Computed values

[DFT-PBEsol] La2YLu3O9 [P3m1], neutral yttrium vacancy defect (Vac_Y), 60-atom supercell, referenced to the pure elements: formation energy = 13.23 eV
[MACE-MPA-0 (machine-learned potential)] Y4Co3Zn [Pmm2], neutral yttrium vacancy defect (Vac_Y) (next to 5 Co and 2 Zn), 32-atom supercell, referenced to the pure elements (remark: doubtful: it relaxed to a cell whose proportions differ from the given one's by over 8%): formation energy = 2.76 eV
[DFT (r2SCAN)] HfPd8Al2 [Immm], neutral aluminum vacancy defect (Vac_Al), 33-atom supercell, referenced to the pure elements: formation energy = 3.35 eV
[PET-OMAD-S (machine-learned potential)] YW4O12 [I4/mmm], neutral interstitial hydrogen (H_i), 34-atom supercell, referenced to the pure elements: formation energy = 3.00 eV
[HSE06+D3(BJ)] AuGaTe2 [P1], neutral tellurium vacancy defect (Vac_Te) (site 4 of 4), 32-atom supercell, referenced to the pure elements (remark: doubtful: it includes the strain energy of another functional's geometry): formation energy = 1.91 eV
[PET-OMat-S (machine-learned potential)] V4AuAlC2 [P-6m2], neutral C vacancy, 32-atom cell, from the pure elements: formation energy = 2.72 eV
[r2SCAN+D3(BJ)-ATM] Ba8RhPt3 [R-3m], neutral Ba vacancy (next to 2 Pt and 1 Rh), 24-atom cell, from the pure elements: formation energy = 2.70 eV
[hybrid DFT (HSE06)] BaAu2GaAl [I-4m2], neutral Al-on-Ba antisite, 25-atom cell, from the pure elements (remark: doubtful: it includes the strain energy of another functional's geometry): formation energy = 2.72 eV
[DFT (r2SCAN)] La2NiPtO6 [C2/m], neutral interstitial hydrogen (H_i), 30-atom supercell, referenced to the pure elements (remark: not the ground state): formation energy = 1.23 eV
[SevenNet-l3i5 (machine-learned potential)] Al3P2As [P3m1], neutral antisite aluminum on the phosphorus sublattice (Al_P) (site 1 of 2), 24-atom supercell, referenced to the pure elements: formation energy = 3.35 eV
[DFT (r2SCAN)] K4Ta3BiO12 [Im-3m], neutral Ne interstitial, 40-atom cell, from the pure elements: formation energy = 3.10 eV
[DFT-PBEsol] Bi2InSe4I [C2/m], neutral Bi interstitial, 24-atom cell, from the pure elements: formation energy = 1.71 eV
[SCAN+rVV10] BeCd2HgTe4 [Pmm2], neutral antisite mercury on the tellurium sublattice (Hg_Te) (next to 2 Cd and 2 Hg), 32-atom supercell, referenced to the pure elements (remark: doubtful: it includes the strain energy of another functional's geometry): formation energy = 1.61 eV
[optB88-vdW] HgTl2F2 [I4/mmm], neutral Tl interstitial, 25-atom cell, from the pure elements (remark: doubtful: it includes the strain energy of another functional's geometry): formation energy = 1.25 eV
[MS-PBEl] W4Mo2C3 [Cm], neutral tungsten vacancy defect (Vac_W) (site 1 of 3), 27-atom supercell, referenced to the pure elements (remark: doubtful: it includes the strain energy of another functional's geometry): formation energy = 1.73 eV
[DFT (LDA)] Rb2NaScBr6 [I4/m], neutral H interstitial, 30-atom cell, from the pure elements (remark: doubtful: it includes the strain energy of another functional's geometry): formation energy = 2.33 eV